Calculated properties

When 2L α-In₂Se₃ (AbBcA/BaCcB, tetrahedral sides outward) (stacking written from the bottom layer up, anion sites capitalized) is calculated with optB86b-vdW (remark: not checked against measurements; a layer's own planes slip at some shifts, so it may keep its form only by symmetry; sensitive to the choice of valence shells), the interlayer distance between facing atomic planes is 2.931 angstrom.